DFT results

MACE-MPA-0 (machine-learned potential) predicts that MoErN₂ (R-3m) (remark: not the ground state) has an elastic stiffness constant C44 of 128.5 GPa, a ν_VRH of 0.277, a longitudinal acoustic velocity (polycrystalline average) of 5.823 km/s, an isotropic aggregate VS of 3.233 km/s and a Debye temperature ΘD from the average sound velocity of 470.8 K.

PET-OMAD-S (machine-learned potential) predicts that ordered Mg₀.₂₅Hg₀.₇₅S (R3m) has an elastic stiffness constant C44 of 12.98 GPa, a ν_VRH of 0.384, a longitudinal acoustic velocity (polycrystalline average) of 3.479 km/s, an isotropic aggregate VS of 1.509 km/s and a Debye temperature ΘD from the average sound velocity of 174.5 K.

PET-OMat-S (machine-learned potential) gives HfNbGaC (P-6m2) an elastic stiffness constant C44 of 114.4 GPa, a ν_VRH of 0.229, a longitudinal acoustic velocity (polycrystalline average) of 5.507 km/s, an isotropic aggregate VS of 3.264 km/s and a Debye temperature ΘD from the average sound velocity of 431.5 K.

SevenNet-0 (machine-learned potential) predicts that VCo3Se6 (R-3) has an elastic stiffness constant C44 of 38.62 GPa, a ν_VRH of 0.295, a longitudinal acoustic velocity (polycrystalline average) of 4.040 km/s, an isotropic aggregate VS of 2.177 km/s and a Debye temperature ΘD from the average sound velocity of 277.2 K.